Calculated properties

Task: estimate the transition-state theory on r²SCAN+rVV10 result for the reaction O-H* + RuCpEt(CO)2 → O-Ru(C5H5)(CO)2* + C2H6 (RuCpEt(CO)2 = dicarbonyl(cyclopentadienyl)(ethyl)ruthenium) at a full inhibitor layer of bis(dimethylamino)dimethylsilane (bound by SiMe2(NMe2)2 + H* → SiC4H12N* + C2H7N; 2.1 per nm²), less one molecule per cell, on a-SiO₂ with an OH site density of 4.1 sites/nm² (in-plane cell area 1.45 nm², pressure of the gas 10 Pa) (remark: not checked against measurements; one patch of a glass that a learned potential made; the reference layer relaxed to a lower form; the slab has a lower form; with estimated vibrations).
Answer: lg(k_des/s⁻¹) for gaseous product desorption, T = 250 °C 12.6 and decadic logarithm of the reaction probability per incident molecule at 250 °C -16.3

Task: estimate the transition-state theory on r²SCAN+rVV10 result for the reaction C2H5O* + H2 → EtOH + H* at a full inhibitor layer of ethanol (bound by EtOH + OH* → C2H5O* + H2O; 3.4 per nm²) on amorphous MoO₃ with 4.1 × 10¹⁴ OH/cm² (model of Mo native oxide) (in-plane cell area 1.46 nm², pressure of the gas 10 Pa) (remark: this method missed its lab check on layers' densities and losses; one patch of a glass that a learned potential made; the loss may only thin the layer).
Answer: common logarithm of the net per-site reaction rate in s⁻¹ at 150 °C, competition from other reactions ignored -15.3, common logarithm of the net per-site reaction rate in s⁻¹ at 250 °C, competition from other reactions ignored -11.9, common logarithm of the net per-site reaction rate in s⁻¹ at 350 °C, competition from other reactions ignored -9.6 and common logarithm of the net per-site reaction rate in s⁻¹ at 450 °C, competition from other reactions ignored -8.0

Q: What does transition-state theory on rev-vdW-DF2//r²SCAN+rVV10 give for the reaction C11H19O2* + H2 → Hthd + H* at a full inhibitor layer of 2,2,6,6-tetramethyl-3,5-heptanedione (enol) (bound by Hthd + OH* → C11H19O2* + H2O; 1.8 per nm²) on a-Al₂O₃ with an OH site density of 7.2 sites/nm² (in-plane cell area 1.11 nm², pressure of the gas 10 Pa) (remark: r2SCAN+rVV10 missed its lab check on layers' densities and losses; a higher saddle may lie on the way; crowded by its periodic images; one patch of a glass that a learned potential made; the slab has a lower form)?
A: The Arrhenius E_a of the reaction from the adsorbed state at 250 °C is 1.92 eV, the common logarithm of the forward reaction rate coefficient (per second, from the adsorbed state) at 250 °C is -7.5 and the decadic logarithm of the reaction probability per incident molecule at 250 °C is -21.2.

Q: What does rev-vdW-DF2//r²SCAN+rVV10 give for the reaction Hf(OtBu)4 → Hf(OtBu)3* + OtBu* (with one of the surface's OH pulled off it and onto the Hf in the product's settled form; Hf(OtBu)4 = tetrakis(tert-butoxo)hafnium) on a-InGaZnO₄ with an OH site density of 6.9 sites/nm² (A = 2.33 nm² per cell) (remark: r2SCAN+rVV10 missed its lab check on barriers; a lower path may exist; includes a rearrangement of the surface; one patch of a glass that a learned potential made; the adsorbed molecule has a nearly broken bond; the slab has a lower form)?
A: The surface reaction barrier starting from the adsorbed state is 1.43 eV.

Q: What does rev-vdW-DF2//r²SCAN+rVV10 give for the reaction 2 CH3SO3* → C2H6SO3* + SO3* at a full inhibitor layer of methanesulfonic acid (bound by MeSO3H → CH3SO3* + ½ H2; 5.6 per nm²) on bare TiN(100) (1.78 nm² cell) (remark: r2SCAN+rVV10 missed its lab check on layers' densities and losses)?
A: The kinetic barrier is 2.67 eV.

Task: estimate the r²SCAN+rVV10 result for bis(ethylcyclopentadienyl)ruthenium adsorbed on a full inhibitor layer of butanethiol (bound by BuSH → C4H9S* + ½ H2; 5.7 per nm²), less one molecule per cell, on Ru(0001) with O adatoms occupying 25% of the hcp hollow sites in a (2×2) array (A = 1.76 nm² per cell) (remark: not checked against measurements; the reference layer relaxed to a lower form).
Answer: molecular adsorption energy (negative if bound) -0.60 eV

Task: estimate the transition-state theory on optB88-vdW//r²SCAN+rVV10 result for the reaction MoO2(acac)2 → C10H13MoO6* + H* (by C-H scission; MoO2(acac)2 = bis(acetylacetonato)dioxomolybdenum) at a full inhibitor layer of butanethiol (bound by BuSH → C4H9S* + ½ H2; 6.1 per nm²), less one molecule per cell, on bare W(110) (1.48 nm² cell, gas at 10 Pa) (remark: not checked against measurements; an unconfirmed saddle; assumes that the H is carried off; the reference layer relaxed to a lower form; with estimated vibrations).
Answer: common logarithm of the net per-site reaction rate in s⁻¹ at 150 °C, competition from other reactions ignored -8.9, common logarithm of the net per-site reaction rate in s⁻¹ at 250 °C, competition from other reactions ignored -8.3 and common logarithm of the net per-site reaction rate in s⁻¹ at 350 °C, competition from other reactions ignored -7.9

Task: estimate the rev-vdW-DF2//r²SCAN+rVV10 result for the reaction MoCl5 → MoCl4* + Cl* at a full inhibitor layer of ethanol (bound by EtOH + OH* → C2H5O* + H2O; 4.5 per nm²), less one molecule per cell, on hydroxylated m-ZrO₂(1̄11), bridging OH coverage 4.5 nm⁻² (A = 1.33 nm² per cell) (remark: not checked against measurements; in the adsorbed product the ligand only bridges to the surface; other bonds change too).
Answer: reaction energy with the products still adsorbed, referenced to the separated reactants -2.37 eV

Q: What does r²SCAN+rVV10 give for (cyclopentadienyl)tris(dimethylamido)hafnium adsorbed on a full inhibitor layer of isopropanol (bound by iPrOH → C3H7O* + ½ H2; 3.4 per nm²) on bare copper(111) (A = 1.48 nm² per cell) (remark: not checked against measurements)?
A: The molecular adsorption energy (negative if bound) is -0.66 eV.

Task: estimate the r²SCAN+rVV10 result for the reaction MoF6 → MoF5* + F* at a full inhibitor layer of butylphosphonic acid (bound by BuPO3H2 → PC4H10O3* + ½ H2; 5.9 per nm²) on bare molybdenum(110) (A = 1.54 nm² per cell) (remark: not checked against measurements; a structure isn't fully relaxed; from a constrained structure, not a true saddle; its electronic state is in doubt; the inhibitors move aside, over an unknown barrier).
Answer: transition-state energy relative to the separated reactants 3.97 eV and shift of the transition-state energy by the inhibitor, inhibited less uninhibited surface, each at its best site 7.35 eV

Q: What does transition-state theory on r²SCAN+rVV10 give for the reaction [C4H9S]* + Ru(tmm)(CO)3 → [C4H9S]Ru(tmm)(CO)2* + CO (Ru(tmm)(CO)3 = tricarbonyl(trimethylenemethane)ruthenium) at a full inhibitor layer of butanethiol (bound by BuSH → C4H9S* + H*; 0.8 per nm²) on pristine amorphous HfO₂ (in-plane cell area 1.19 nm², pressure of the gas 10 Pa) (remark: not checked against measurements; an unconfirmed saddle; one patch of a glass that a learned potential made; with estimated vibrations)?
A: The Arrhenius E_a of the reaction from the adsorbed state at 250 °C is 1.80 eV, the base-10 logarithm of the Arrhenius A factor for reaction from the adsorbed precursor state in s⁻¹ at 250 °C is 13.1, the common logarithm of the forward reaction rate coefficient (per second, from the adsorbed state) at 250 °C is -4.3, the log10(k_rev/s⁻¹) at 250 °C is 3.3 and the decadic logarithm of the reaction probability per incident molecule at 250 °C is -10.5.

Q: What does transition-state theory on optB88-vdW//r²SCAN+rVV10 give for the reaction Ru(PhEt)(Et-chd) → Ru(PhEt)* + Et-chd (with further changes of bonds; Ru(PhEt)(Et-chd) = (1-ethyl-1,4-cyclohexadiene)(ethylbenzene)ruthenium) on SiC (4H polytype, (0001) surface, one OH bound to each top Si) (in-plane cell area 0.98 nm², pressure of the gas 10 Pa) (remark: r2SCAN+rVV10 missed its lab check on sticking probabilities; a lower path may exist; crowded by its periodic images; from a constrained structure, not a true saddle; on the hexagonally stacked one of this polytype's two terraces; with estimated vibrations)?
A: The Arrhenius E_a of the reaction from the adsorbed state at 250 °C is 2.55 eV and the common logarithm of the forward reaction rate coefficient (per second, from the adsorbed state) at 250 °C is -11.8.

Q: What does HSE06-D3(BJ)//r²SCAN+rVV10 give for the reaction O-H* + MoO2Cl2 → O-MoO2Cl* + HCl at a full inhibitor layer of butylphosphonic acid (bound by BuPO3H2 → PC4H10O3* + H*; 2.8 per nm²) on wurtzite CoO(0001) with 5.7 bridging OH per nm² (a model of cobalt's native oxide) (1.40 nm² cell) (remark: not checked against measurements; other bonds change too)?
A: The reaction energy with the products still adsorbed, referenced to the separated reactants is -0.51 eV and the E(separated products) − E(separated reactants) is -0.07 eV.

Q: What does rev-vdW-DF2//r²SCAN+rVV10 give for H2 adsorbed on AlN(0001), with NH2 on three in four of the top Al atoms and NH3 on the rest, carrying the product of Mo(cht)(CO)3 → Mo(cht)(CO)2* + CO (A = 1.00 nm² per cell) (remark: not checked against measurements; the polar slab has an unscreened field)?
A: The molecular adsorption energy (negative if bound) is -0.09 eV.

Task: estimate the optB88-vdW//r²SCAN+rVV10 result for the reaction HfCp2Me2 → Hf(C5H5)2Me* + Me* (HfCp2Me2 = bis(cyclopentadienyl)dimethylhafnium) on bare Co(0001) (0.84 nm² cell) (remark: r2SCAN+rVV10 missed its lab check on barriers; an approximate top, which may be no true saddle; crowded by its periodic images).
Answer: surface reaction barrier starting from the adsorbed state 0.30 eV and transition-state energy relative to the separated reactants -0.74 eV

Q: What does HSE06-D3(BJ)//r²SCAN+rVV10 give for the reaction O-[C3H9Si]* + MoO2Cl2 → O-MoOCl2(O[C3H9Si])* at a full inhibitor layer of (dimethylamino)trimethylsilane (bound by SiMe3(NMe2) + H* → SiC3H9* + C2H7N; 2.3 per nm²), less one molecule per cell, on hydroxylated rutile SnO₂(110) (4.7 terminal and 4.7 bridging OH per nm²) (A = 1.29 nm² per cell) (remark: not checked against measurements; sensitive to the slab's thickness)?
A: The reaction energy with the products still adsorbed, referenced to the separated reactants is -0.90 eV.

Task: estimate the optB88-vdW//r²SCAN+rVV10 result for the reaction MoCl5 → MoCl4* + Cl* at a full inhibitor layer of bis(dimethylamino)dimethylsilane (bound by SiMe2(NMe2)2 → SiC4H12N* + C2H6N*; 1.3 per nm²), less one molecule per cell, on bare (001) face of TiSi₂ in the C54 structure (Strukturbericht notation) (A = 1.57 nm² per cell) (remark: not checked against measurements; its electronic state is in doubt; the slab has a lower form).
Answer: transition-state energy relative to the separated reactants -7.32 eV, surface reaction barrier starting from the adsorbed state 0.08 eV, shift of the transition-state energy by the inhibitor, inhibited less uninhibited surface, each at its best site -0.52 eV and reaction energy with the products still adsorbed, referenced to the separated reactants -7.62 eV

Q: What does optB88-vdW//r²SCAN+rVV10 give for the reaction C3H9OSi* + H2 → C3H10OSi + H* at a full inhibitor layer of (dimethylamino)trimethylsilane (bound by SiMe3(NMe2) + H* → SiC3H9* + C2H7N; 2.5 per nm²) on disordered RuO₂ layer on Ru(0001), with 3.8 OH per nm² (a model of ruthenium's native oxide) (A = 1.57 nm² per cell) (remark: r2SCAN+rVV10 missed its lab check on layers' densities and losses; its electronic state is in doubt; one patch of a glass that a learned potential made)?
A: The reaction energy with the products still adsorbed, referenced to the separated reactants is -0.56 eV, the E(separated products) − E(separated reactants) is 0.95 eV and the energy required to desorb the gaseous product is 1.51 eV.

Q: What does transition-state theory on r²SCAN+rVV10 give for MoCl5 adsorbed on a full inhibitor layer of bis(dimethylamino)dimethylsilane (bound by SiMe2(NMe2)2 → SiC4H12N* + C2H6N*; 1.3 per nm²), less one molecule per cell, on bare TaN(100), cubic phase, distorted (in-plane cell area 1.54 nm², pressure of the gas 10 Pa) (remark: not checked against measurements; its electronic state is in doubt; the ideal slab's distortion is peculiar to this cell; with estimated vibrations)?
A: The log10 of the equilibrium site occupancy (fraction of sites) by the intact molecule at 400 °C, neglecting reactions is 0.0.

Task: estimate the transition-state theory on rev-vdW-DF2//r²SCAN+rVV10 result for the reaction Ru(acac)2(CO)2 → Ru(acac)(CO)2* + acac* (Ru(acac)2(CO)2 = bis(acetylacetonato)dicarbonylruthenium) on a-TiO₂ with an OH site density of 4.1 sites/nm² (in-plane cell area 1.46 nm², pressure of the gas 10 Pa) (remark: this method missed its lab check on sticking probabilities; a lower, reacted state exists; one patch of a glass that a learned potential made; the saddle may be that of another motion).
Answer: Arrhenius E_a of the reaction from the adsorbed state at 250 °C 0.74 eV, common logarithm of the forward reaction rate coefficient (per second, from the adsorbed state) at 250 °C 6.1, log10(k_rev/s⁻¹) at 250 °C 10.7 and log10 of the forward turnover frequency in s⁻¹ at 250 °C, neglecting the reverse reaction -1.1

Task: estimate the transition-state theory on r²SCAN+rVV10 result for the reaction O-[C3H9Si]* + HfCl4 → O-HfCl3* + [C3H9Si]Cl at a full inhibitor layer of (dimethylamino)trimethylsilane (bound by SiMe3(NMe2) + H* → SiC3H9* + C2H7N; 3.4 per nm²) on (OH + H)/Si(100)-(2×1) (1 OH and 1 H per dimer, all OH on the same side of the row) (in-plane cell area 1.18 nm², pressure of the gas 10 Pa) (remark: not checked against measurements; from a constrained structure, not a true saddle; with estimated vibrations).
Answer: Arrhenius E_a of the reaction from the adsorbed state at 250 °C 3.29 eV, base-10 logarithm of the Arrhenius A factor for reaction from the adsorbed precursor state in s⁻¹ at 250 °C 11.4, common logarithm of the forward reaction rate coefficient (per second, from the adsorbed state) at 250 °C -20.3 and decadic logarithm of the reaction probability per incident molecule at 250 °C -34.9